DFT results

| Formula | Space group | Case | Method | Remark | Surface energy γ [J/m2] |
|---|---|---|---|---|---|
| BaSr₂Sc₂O₆ | I4/mmm | (1 0 1) face, 8.0 Å film | GGA-PBEsol | - | 0.69 |
| In₄GaPAs₄ | Cm | (0 1 0) face, 6.3 Å film | HISS | doubtful: it includes the strain energy of another functional's geometry | 0.70 |
| Ti2As | Pnma | (001) surface, 16.3 Å film | r²SCAN | - | 1.85 |
| MnCo5Ga2 | I4/mmm | (100) surface, 10.0 Å film | GAM | doubtful: it includes the strain energy of another functional's geometry | 1.97 |
| Sc₅BiSe₄ | Immm | (0 1 0) face, 8.3 Å film | GGA-PBEsol | - | 0.44 |
| YSc2Pd4Zn | R-3m | (11-20) surface, 11.4 Å film | HISS | doubtful: it includes the strain energy of another functional's geometry | 1.22 |
| Pd₄Te | P-42₁c | (0 0 1) face, 8.6 Å film | PET-OMat-S (machine-learned potential) | - | 0.92 |
| Ru2CoNiAl4 | I4/mmm | (100) surface, 4.2 Å film | GGA-PBEsol | - | 2.45 |
| zinc silicate | I-42m | (1 0 0) face, 4.7 Å film | GGA-PBEsol | - | 0.89 |
| Ni2CuIn2 | P3m1 | (11-20) surface, 4.2 Å film | HSE06 | doubtful: it includes the strain energy of another functional's geometry | 1.08 |
| CrMnIrSi | F-43m | (1 1 0) face, 4.1 Å film | PBEsol+SOC | - | 2.68 |
| SrRhGe₃ | I4mm | (1 0 0) face, 4.4 Å film | r²SCAN | - | 0.92 |
| CrNiP | Pnma | (010) surface, 3.5 Å film | GGA-PBEsol | not the ground state | 2.29 |
| Pd₃Te₂ | Cmcm | (1 0 0) face, 7.8 Å film | GGA-PBEsol | - | 0.70 |
| LaAlGe₂ | Cmcm | (0 0 1) face, 4.7 Å film | GGA-PBEsol | - | 0.65 |
| V4WRu | Cmmm | (100) surface, 10.5 Å film | r²SCAN | - | 3.10 |
| AgTeSe₄ | P2/c | (1 1 0) face, 4.0 Å film | HSE06 | doubtful: it includes the strain energy of another functional's geometry | 0.04 |
| NbMo₄Cr | P4/mmm | (1 0 1) face, 11.8 Å film | MACE-MPA-0 (machine-learned potential) | - | 2.96 |
| Fe₈Ga | I4/mmm | (1 1 0) face, 6.0 Å film | r²SCAN | - | 2.67 |
| IrCo2Cu2Al5 | C2/m | (010) surface, 4.0 Å film | GGA-PBEsol | - | 1.86 |
| MgCrO₃ | R-3 | (0001) face, 9.1 Å film | r²SCAN | - | 0.88 |
| AgCu₂ | P3₁12 | (0001) face, 13.0 Å film | AM05 | doubtful: it includes the strain energy of another functional's geometry | 1.47 |
| Bi2Se3 | P21/m | (100) surface, 14.4 Å film | HSE06 | - | 0.08 |
| Y5CS5 | C2/m | (100) surface, 17.2 Å film | HSE06 | doubtful: it includes the strain energy of another functional's geometry | 1.34 |